Calculated properties

- amorphous In-Zn-O with In:Zn = 5:1, O atom (bonded to 4 In; 3.88 Å from the defect) at interstitial H (charge -1; as a hydroxyl; nearest metals Zn at 2.5 Å, Zn at 2.6 Å, In at 2.7 Å, In at 2.7 Å and In at 2.8 Å): r2SCAN (remark: such values missed their lab check; a learned potential made the glass; it may ionize in a larger cell; metals trap two of the electrons, and in HSE06 such forms are almost never as stable as charge +1) ¹⁷O C_Q -1.42 MHz, quadrupole asymmetry parameter η 0.35
- polar orthorhombic (Pca21) ZrO2 with La on 3.12% of the cation sites, Sc on 3.12% of the cation sites and compensating vacancies on 1.56% of the O sites, stress-free, one quasi-random Zr30LaScO63 cell, uniform polarization reversal with oxygen crossing the cation planes, through Pbcm: PBEsol (remark: not checked against measurements) ferroelectric switching energy barrier 128.5 meV per formula unit, ΔE between final and initial polarization states, E_final − E_initial, with dopants kept on their original sites -1.9 meV per formula unit, spontaneous polarization Ps (half the switched charge along c) 65.4 μC/cm²
- polar Pca2₁ HfO₂ containing La on 6.25% of cation sites together with compensating O-site vacancies on 1.56% of O sites, (111) film at -2% biaxial strain, one quasi-random Hf30La2O63 cell, lowest unconstrained path found for polarization reversal in 32 formula units: HSE06 on r²SCAN+rVV10 geometries theoretical Eg (at the transition state) 5.24 eV
- gaseous S(OH)2, name: dihydroxosulfur: binary-encounter-Bethe (BEB) theory on G0W0 levels//ωB97X-D3(BJ) (remark: not checked against measurements) total EI cross section (70 eV) 7.46 Å², total EI cross section (100 eV) 7.42 Å², total EI cross section (200 eV) 6.11 Å², total EI cross section (500 eV) 3.69 Å², total EI cross section (1000 eV) 2.27 Å²
- ZnO (zinc oxide), selenium at the oxygen position (Se_O), net spin 1 μB at charge +1 and 0 μB at charge 0: HISS (remark: such values missed their lab check) vertical luminescence energy for conduction-band electron capture, initial defect charge +1 2.00 eV, vertical optical ionization energy, electron to the conduction band, initial charge state 0 3.43 eV, vertical optical transition energy for hole ionization at q = +1 1.46 eV
- unfunctionalized (0001) face of hexagonal La₂O₃, O atom (in C5H7O2; bonded to C, and to 3 La of the surface) of reacted acetylacetone (enol) (split into C5H7O2 (on La) and H (on O)), coverage 0.83 per nm²: HSE06 ΔSCF on r²SCAN+rVV10 geometries (remark: its lab check passed, but had no case like this; other products may be lower; a little less sure, as it converged slowly) O 1s binding energy (referenced to the vacuum level of the adsorbate-free surface, calibrated to one measured line) 536.11 eV
- amorphous In-Ga-O with In:Ga = 3:1, Ga atom (with a share of the trapped electrons; neighbours O at 1.84, 1.94 and 1.95 Å; nearest metal Ga at 2.56 Å; 1.67 Å from the defect) at an O vacancy (charge 0; the missing O was bonded to 2 In and 2 Ga; nearest metals Ga at 1.5 Å, Ga at 1.7 Å, In at 2.5 Å, In at 2.7 Å and In at 3.6 Å): LAK on r²SCAN geometries (remark: such values missed their lab check; a learned potential made the glass) quadrupole interaction constant C_Q of the ⁷¹Ga nucleus -20.7 MHz, quadrupole asymmetry parameter η 0.71
- amorphous In-Ga-Zn oxide (In:Ga:Zn = 4:1:1), In atom (bonded to 4 O; to 6 O without the defect; 2.55 Å from the defect) at an O vacancy with one H 4.1 Å away (charge -1; as H on metal; the missing O was bonded to 3 In and 1 Ga; the metals nearest to the vacant site are In at 1.6 Å, In at 1.7 Å, In at 2.5 Å, In at 3.3 Å and In at 3.4 Å): LAK on r²SCAN geometries (remark: such values missed their lab check, which had only other elements; a learned potential made the glass; it may ionize in a larger cell; metals trap two of the electrons, and in HSE06 such forms are almost never as stable as charge +1) C_Q (e²qQ/h) of ¹¹⁵In 221 MHz
- fluorine-passivated α-Al₂O₃(0001) with 15.3 fluorine atoms per nm², ligand transfer F* + Si(CH3)3(OCH3) → OCH3* + SiF(CH3)3, which hands OCH3 to a top Al atom (originally bonded to 3 O and 3 F), 1.37 nm² cell: rev-vdW-DF2//r²SCAN+rVV10 (remark: not checked against measurements; a surface atom is also pulled from its site; the product has a lower form) ΔEr from isolated reactants to desorbed products 2.19 eV, E_des of the gaseous product 1.00 eV
- an N vacancy with added Cl near the interface of Si2N2O on Si(001), 0.2 Å into the Si from interface 1: HSE06 (remark: one site in one model; the defect moves or rebonds away from this site; not checked against measurements) passivation reaction energy ΔEr (products minus reactants, Cl₂ molecules as the atom reservoir, EF at mid-gap of Si) -0.67 eV, passivation reaction energy ΔEr (products minus reactants, HCl source, 1/2 H₂ by-product, EF at mid-gap of Si) 0.31 eV
- alpha-quartz silica (space group P3₂21), hydrogen–tin defect pair (Hᵢ–Sn_Si), net spin 1 μB at charge 0 and 0 μB at charge -1: DD-r²SCAN (remark: it has rearranged away from the named sites; such values missed their lab check) vertical luminescence energy for conduction-band electron capture, initial defect charge 0 2.41 eV, vertical optical ionization energy, electron to the conduction band, initial charge state -1 5.93 eV, vertical photoluminescence energy for hole capture at charge -1 4.65 eV, vertical optical transition energy for hole ionization at q = 0 8.17 eV
- zircon (ZrSiO₄), hydrogen–aluminum defect pair (Hᵢ–Al_Si), charge 0, C1 symmetry, atom: the defect's H, with 1 O and 1 Zr as neighbours: r2SCAN largest wavenumber from the one-atom partial Hessian (rest of the lattice frozen) 3280 cm^-1, Einstein wavenumber along the intermediate principal axis (all other atoms fixed) 1124 cm^-1, single-atom vibrational frequency in the softest direction with all other atoms frozen 735 cm^-1